Simulation summary

Calculations on orthorhombic BiPb₂LiO₄ (space group Pmmn) with r²SCAN+rVV10 yield an average electron effective mass of 0.63 m_0.

Calculations on trigonal Ga₃InN₄ (space group P3m1) with r2SCAN yield an average electron effective mass of 0.15 m_0.